Simulation summary

- anatase TiO2 [I41/amd, #141], H–H complex (H(i)–H(i)), charge +2: DFT-r2SCAN (remark: such values missed their lab check, which had only other elements) Ti 2p core-electron binding energy shift ΔCEBE referenced to defect-free bulk (initial-state model, mean of 4 atoms at a distance of 2.5 Å from the defect centre) 0.01 eV, Ti 2p core-electron binding energy shift ΔCEBE referenced to defect-free bulk (initial-state model, mean of 2 atoms at a distance of 3.8 Å from the defect centre) 0.20 eV